RPBE gives Co replacing Al at the (101)[010] STGB in θ-CuAl2 (1 solute atom per 0.92 nm²) (remark: not checked against measurements; a lower structure of the clean boundary exists) a segregation energy at the most stable site, relative to a substitutional site in bulk CuAl2 (negative = favorable segregation) of -0.94 eV.